First-principles data

r²SCAN+rVV10 predicts that a surface Al atom (bonded to F and 3 N; 1.7 Å below the adsorbate-free surface's top heavy atom; one of 5 alike) beside intact adsorbed SiH2Cl2 on partially F-terminated AlN(0001) (three F to every four top Al atoms) (adsorption density 1.00 nm⁻²) (remark: the slab has an unscreened polarization field; at best metastable, as a reacted form is lower; a bond of the surface opens) has an Al-F bond distance of 1.65 Å, a smallest bond length d(Al–N) of 1.89 Å and a max. Al-N bond distance of 1.91 Å.